Crystal; Space group; System; Functional; Remark; net magnetic moment μ [Bohr magnetons per atom]
Rh5Co; P-3m1; -; r2SCAN+rVV10; -; 0.48
PtNiO2; R-3m; (11-20)-oriented surface, 8.5 Å thick film; HSE06; not the ground state; 0.28
CoAuIn; P3m1; -; v2-sregTM; -; 0.39
ZnMoF6; C2/m; two-dimensional (2D) nanosheet, 2 ML; LDA; -; 0.25
YFeF6; Fm-3m; (001)-oriented surface, 8.2 Å thick film; HSE06; -; 0.62
TaCoNi; I4mm; (100)-oriented surface, 4.7 Å thick film; MVS; doubtful; 0.23
FeCoPt; I4mm; (100)-oriented surface, 5.3 Å thick film; PBEsol; -; 1.74
CrCu8; I4/mmm; -; OFR2; -; 0.46
K2NaCrH6; Fm-3m; (110)-oriented surface, 5.7 Å thick film; HSE06; -; 0.30
NiPO4; I41md; -; TM; -; 0.17
NiBiO4; I41md; (110) surface, 9.5 Å film; HISS; -; 0.17
Fe2CoNi4; I4/mmm; (110)-oriented surface, 3.5 Å thick film; r²SCAN; -; 1.60
HfFeGe; P4/nmm; (100)-oriented surface, 9.6 Å thick film; vdW-DF-cx; -; 0.18
NaMnSi2O6; C2/c; (110)-oriented surface, 12.6 Å thick film; BLYP; -; 0.40
Sc2V3O8; C2/m; (100)-oriented surface, 9.9 Å thick film; PBEsol; -; 0.38
Sc2Fe3Al; P63/mmc; (10-10)-oriented surface, 8.6 Å thick film; r²SCAN; -; 0.98
HoCuS2; Pnma; (100) surface, 6.7 Å film; HSE06; not the ground state; 1.00
Fe6SiGe2; P-62m; -; HSE06; -; 1.56
CoI2O6; P21; (100)-oriented surface, 10.8 Å thick film; r²SCAN; -; 0.33
URh2Ge2; P4/nmm; (100)-oriented surface, 8.3 Å thick film; rev-vdW-DF2; not the ground state; 0.36
UCrO4; P21/c; (001)-oriented surface, 10.7 Å thick film; PBEsol+U; -; 0.67
SrMnPdAs2; I-4m2; -; r²SCAN; -; 0.77
PtNi2; -; (010) film, about 11 Å thick; BLYP; -; 0.59
HCoOCl; P63mc; (11-20)-oriented surface, 4.9 Å thick film; HISS; -; 0.75
Co5Pt6Ni; Immm; (001)-oriented surface, 5.6 Å thick film; PBEsol; -; 1.11
Co3Cu; -; (11-20) film, about 7 Å thick ({110} on the underlying cubic axes), with Pd for the outermost Cu; AM05; -; 1.28
Co2Ni3Al2; C2/m; (100) surface, 11.2 Å film; PBEsol; -; 0.46
CrGaSe3; P21/m; -; HISS; -; 0.60
Rh3NiGa2; P4/mmm; (110)-oriented surface, 6.3 Å thick film; PBEsol; -; 0.29
alpha″-Fe8N; -; (101)-oriented surface, 16.5 Å thick film; HSE06; -; 2.50
Cr2Hf2C3; C2/m; (001)-oriented surface, 4.8 Å thick film; HSE06; -; 0.64
Co2PtNiCu4; P3m1; -; PBEsol; -; 0.43